[transition-state theory on optB88-vdW//r2SCAN+rVV10] α-cristobalite SiO2(101) with 4.9 NH2 per nm², reaction N-H* + SiMe3(NMe2) → N-SiMe3* + HNMe2 (SiMe3(NMe2) = (dimethylamino)trimethylsilane), 1.63 nm² cell, gas at 10 Pa (remark: not checked against measurements; the slab has a lower form; the surface is metastable, as it has a lower form): Arrhenius activation energy for product desorption into the gas phase at 250 °C = 0.39 eV, log10 of the desorption rate constant of the gaseous product in s⁻¹ at 250 °C = 12.3
[transition-state theory on HSE06-D3(BJ)//r2SCAN+rVV10] hydroxylated m-ZrO₂(1̄11) with 4.5 bridging OH/nm², reaction O-H* + Hf(MeCp)2Me(OMe) → O-Hf(MeCp)2Me* + MeOH (Hf(MeCp)2Me(OMe) = methoxo(methyl)bis(methylcyclopentadienyl)hafnium), cell footprint 1.33 nm², gas pressure set to 10 Pa (remark: not checked against measurements): Arrhenius activation energy for product desorption into the gas phase at 250 °C = 0.60 eV, log10 of the desorption rate constant of the gaseous product in s⁻¹ at 250 °C = 11.4
[transition-state theory on r2SCAN+rVV10] clean (111) surface of copper, reaction [C6H5S]* + HfCp(NMe2)3 → NMe2* + [C6H5S]Hf(C5H5)(NMe2)2 (HfCp(NMe2)3 = (cyclopentadienyl)tris(dimethylamido)hafnium) at a full inhibitor layer of benzenethiol (bound by PhSH → C6H5S* + ½ H2; 5.4 per nm²), cell footprint 1.48 nm², gas pressure set to 10 Pa (remark: not checked against measurements; a surface atom is drawn up, over an unknown barrier; with estimated vibrations): Arrhenius activation energy for product desorption into the gas phase at 250 °C = 1.57 eV, log10 of the frequency factor for desorption of the gaseous product in s⁻¹ at 250 °C = 18.2, log10 of the desorption rate constant of the gaseous product in s⁻¹ at 250 °C = 3.0
[transition-state theory on ωB97M-V//r2SCAN+rVV10] OH-terminated amorphous Al₂O₃ (7.2 OH nm⁻²), reaction [C6H5S]* + MoO2Cl2 → Cl* + [C6H5S]MoO2Cl at a full inhibitor layer of benzenethiol (bound by PhSH + OH* → C6H5S* + H2O; 2.7 per nm²), less one molecule per cell,, cell footprint 1.11 nm², gas pressure set to 10 Pa (remark: not checked against measurements; one patch of a glass that a learned potential made; the slab has a lower form; with estimated vibrations): Arrhenius activation energy for product desorption into the gas phase at 400 °C = 0.75 eV, log10 of the desorption rate constant of the gaseous product in s⁻¹ at 400 °C = 12.7
[transition-state theory on optB88-vdW//r2SCAN+rVV10] OH-terminated amorphous HfO₂ (6.7 OH nm⁻²), reaction [C2H3O2]* + Ru(tmm)(CO)3 → [C2H3O2]Ru(tmm)(CO)2* + CO (Ru(tmm)(CO)3 = tricarbonyl(trimethylenemethane)ruthenium) at a full inhibitor layer of acetic acid (bound by AcOH + OH* → C2H3O2* + H2O; 6.7 per nm²), less one molecule per cell,, cell footprint 1.19 nm², gas pressure set to 10 Pa (remark: not checked against measurements; one patch of a glass that a learned potential made; with estimated vibrations): Arrhenius activation energy for product desorption into the gas phase at 250 °C = 0.22 eV, log10 of the desorption rate constant of the gaseous product in s⁻¹ at 250 °C = 11.8
[transition-state theory on r2SCAN+rVV10] OH-terminated amorphous Ta₂O₅ (4.7 OH nm⁻²), reaction O-H* + Ru(acac)3 → O-Ru(acac)2* + Hacac (Ru(acac)3 = tris(acetylacetonato)ruthenium), cell footprint 1.27 nm², gas pressure set to 10 Pa (remark: not checked against measurements; one patch of a glass that a learned potential made; the slab has a lower form): Arrhenius activation energy for product desorption into the gas phase at 250 °C = 1.67 eV, log10 of the frequency factor for desorption of the gaseous product in s⁻¹ at 250 °C = 18.3, log10 of the desorption rate constant of the gaseous product in s⁻¹ at 250 °C = 2.2
[transition-state theory on r2SCAN+rVV10] a-Si₃N₄ with 4.3 NH₂/nm² and 4.3 NH/nm², reaction C2H2N3* + H* → triazole at a full inhibitor layer of 1,2,4-triazole (bound by triazole + NH2* → C2H2N3* + NH3; 3.4 per nm²), 1.16 nm² supercell (remark: this method missed its lab check on layers' densities and losses; its edge-sharing tetrahedra may be unusually reactive; one patch of a glass that a learned potential made; the slab has a lower form): Arrhenius activation energy for product desorption into the gas phase at 250 °C = 1.96 eV, log10 of the frequency factor for desorption of the gaseous product in s⁻¹ at 250 °C = 18.0, log10 of the desorption rate constant of the gaseous product in s⁻¹ at 250 °C = -0.8
[transition-state theory on rev-vdW-DF2//r2SCAN+rVV10] bare TiN(100), reaction [C5H7O2]* + Mo(C6H6)2 → [C5H7O2]Mo(C6H6)* + C6H6 at a full inhibitor layer of acetylacetone (enol) (bound by Hacac → C5H7O2* + ½ H2; 3.4 per nm²), 1.78 nm² cell, gas at 10 Pa (remark: not checked against measurements; with estimated vibrations): Arrhenius activation energy for product desorption into the gas phase at 250 °C = 0.34 eV, log10 of the desorption rate constant of the gaseous product in s⁻¹ at 250 °C = 12.6
[transition-state theory on HSE06-D3(BJ)//r2SCAN+rVV10] OH-terminated amorphous TiO₂ (4.1 OH nm⁻²), reaction [C2H5O]* + Ru(tmm)(CO)3 → [C2H5O]Ru(tmm)(CO)2* + CO (Ru(tmm)(CO)3 = tricarbonyl(trimethylenemethane)ruthenium) at a full inhibitor layer of ethanol (bound by EtOH + OH* → C2H5O* + H2O; 4.1 per nm²), less one molecule per cell,, cell footprint 1.46 nm², gas pressure set to 10 Pa (remark: not checked against measurements; one patch of a glass that a learned potential made; with estimated vibrations): Arrhenius activation energy for product desorption into the gas phase at 250 °C = 0.20 eV, log10 of the desorption rate constant of the gaseous product in s⁻¹ at 250 °C = 12.4